Compound	Functional	Remark	Result
the gas-phase protolysis MoHCp(CO)3 + CH3OH → MoH(CH3O)(CO)3 + CpH	PBE0-D3(BJ)//ωB97X-D3(BJ) (ωB97X-V for some structures)	the same calculation in ωB97M-V missed its lab check on activation energies; the saddle lies below the separated products	activation enthalpy at 298 K (from separated reactants, singlet path) 134.8 kJ/mol
protonolysis reaction RuCl3F(g) + HF(g) → RuCl2F2(g) + HCl(g)	r2SCAN-D4//ωB97X-D3(BJ)	the same calculation in ωB97M-V missed its lab check on activation energies; the saddle lies below the separated products; a ground state's spin is unsure	activation enthalpy at 298 K (from separated reactants, quintet path) -25.4 kJ/mol
the gas-phase silylation VCl4 + SiHCl3 → V(SiCl3)Cl3 + HCl	r2SCAN-D4//ωB97X-D3(BJ)	not checked against measurements; spin-contaminated	activation enthalpy at 298 K (from separated reactants, doublet path) 169.5 kJ/mol
protonolysis reaction Rh(CH3O)F5(g) + CH3OH(g) → Rh(CH3O)2F4(g) + HF(g)	PW6B95-D3(BJ)//ωB97X-D3(BJ)	the same calculation in ωB97M-V missed its lab check on activation energies; spin-contaminated; a ground state's spin is unsure	activation enthalpy at 298 K (from separated reactants, doublet path) 54.5 kJ/mol
protonolysis reaction MoCl3F(g) + HF(g) → MoCl2F2(g) + HCl(g)	r2SCAN-D4//ωB97X-D3(BJ)	the same calculation in ωB97M-V missed its lab check on activation energies	activation enthalpy at 298 K (from separated reactants, triplet path) 30.2 kJ/mol
the gas-phase protolysis Ta(NH2)2F3 + NH3 → Ta(NH2)3F2 + HF	r2SCAN-D4//ωB97X-D3(BJ)	the same calculation in ωB97M-V missed its lab check on activation energies; the saddle lies below the separated products	activation enthalpy at 298 K (from separated reactants, singlet path) 53.4 kJ/mol
gas-phase ligand exchange via proton transfer AlF3 + CH3C(O)OH → Al(CH3C(O)O)F2 + HF	PW6B95-D3(BJ)//ωB97X-D3(BJ)	the same calculation in ωB97M-V missed its lab check on activation energies; the saddle lies below the separated products	activation enthalpy at 298 K (from separated reactants, singlet path) -58.2 kJ/mol
gas-phase oxidative addition of SiHCl3 to Pt(CH2CHCH2)2 to form PtH(CH2CHCH2)2(SiCl3)	ωB97M-V//ωB97X-D3(BJ)	this method missed its lab check on activation energies	activation enthalpy at 298 K (from separated reactants, singlet path) 28.9 kJ/mol